near-interface O vacancy in SiO₂/Si(110), 3.4 Å deep in the a-SiO₂ layer measured from interface 2, bonded to 2 Si | hybrid DFT (HSE06) (remark: one site in one model; one charge is only metastable; its rebonding leaves an atom further out short of a bond; this method missed its lab check) | thermodynamic transition level ε(+2/0) relative to the Si valence band maximum: -0.19 eV | separation of the Si conduction-band bottom from the +2/0 charge-state transition level, E_CBM − ε: 1.32 eV | defect level (+2/0) above E_V of a-SiO₂: 3.40 eV | E_C − E_t (+2/0, a-SiO₂): 4.07 eV
low-cristobalite SiO₂(101) carrying 4.9 single (Q³) SiOH groups per 100 Å², reaction O-SiH3* + H2Se → O-SiH2(SeH)* + H2 (co-reactant's ligand exchange; following O-H* + SiH3(NiPr2) → O-SiH3* + HNiPr2; the grafted Si is bonded to one O of the surface), calculated in a cell of 1.63 square nanometers | RPBE//r2SCAN+rVV10 (remark: not checked against measurements) | ΔE_ads of the pre-reaction complex (negative when bound): -0.03 eV | final-state energy with the by-product desorbed, referenced to the isolated reactants: -0.52 eV | ΔE_rxn (separated reactants → separated products, best site found): -0.58 eV | relative energy of the adsorbed product state before desorption (separated reactants = 0): -0.51 eV | gaseous product desorption energy: -0.01 eV
otherwise clean GaP(110), reaction H* + H* → H2(g) (recombinative desorption) at two top atoms that face each other across a trough (Ga-H and P-H), calculated in a cell of 1.25 square nanometers | r2SCAN+rVV10 (remark: its k-points omit Γ, so the gap may be too wide) | highest occupied orbital energy E_HOMO of the unreacted slab (vacuum level at zero): -5.67 eV | pre-reaction slab LUMO (vs. vacuum): -3.88 eV | vacuum-referenced highest occupied level of the reacted slab once any volatile product has desorbed: -5.80 eV
gas-phase protolysis ScCp2Cl + HI → ScCpClI + CpH | PBE0-D3(BJ)//ωB97X-D3(BJ) (remark: the same calculation in ωB97M-V missed its lab check on transition metals' reaction enthalpies) | enthalpy of reaction at 298 K: 4.8 kJ/mol
luzonite Ga3AlAs4 (P-43m), interstitial K, an ordered alloy, with the pure elements as reservoirs | hybrid DFT (HSE06) (remark: a lower state may be missing; not checked against measurements) | ΔH_f (E_F = E_VBM + E_g/2): 2.73 eV | ground-state defect charge for E_F − E_V = E_g/2: 1 e | formation energy in the +1 charge state with the Fermi level at the valence band maximum: 1.89 eV
first transition state in the aqueous cleavage of the Si-Si bond of SiH3-SiH3 (a cluster model of silicon) by HF, 6 further explicit waters, etchant at 1 mol/L, associative path; at this point: Si-F forms | B3LYP-D4/C-PCM | internuclear distance of the scissile Si–Si bond to the leaving group: 2.338 angstrom | magnitude of the imaginary vibrational frequency: 86 cm^-1 | silicon–fluorine separation along the forming bond: 2.251 angstrom | bond angle between the attacking and departing groups: 77 °
amorphous SiOₓ with x = 1.5 (modelled as Si44O66), reaction Si-O + HCl → Si-Cl + H-O of one molecule with one Si-O bond, at one 1.66 Å bond picked for a low transition state, with the attacked Si bonded to 3 O and 1 Si, and the leaving O to 2 Si at an angle of 121° to the bond | PBE0-D3(BJ) on r2SCAN+rVV10 geometries (remark: the glass is a bond-switching model) | calculated band gap at Γ of the host cell before the molecule is added: 4.65 eV | calculated band gap E_g of the simulation cell (Γ point, pre-reactive complex): 4.67 eV | calculated zone-center band gap of the reacted supercell: 4.55 eV
a bilayer of α-In2Se3-type Al2Se3 (fourfold side up) on α-In2Se3-type Al2Se3 (fourfold side down) in AbBcA CaBbC stacking, sites lettered from the bottom, anions in capitals | DFT (LDA) (remark: not checked against measurements) | valence band maximum with respect to the top-surface vacuum level: -4.773 eV | CBM energy referenced to the top-surface vacuum level: -3.383 eV